First-principles data

crystal, space group, functional, density of states within about 0.4 eV of the Fermi level [states/eV per atom]
Ag10Zn2AsP, I4/mmm, DFT-LDA, 0.324
PtNi2CuAl4, Pmmm, HSE12s, 0.241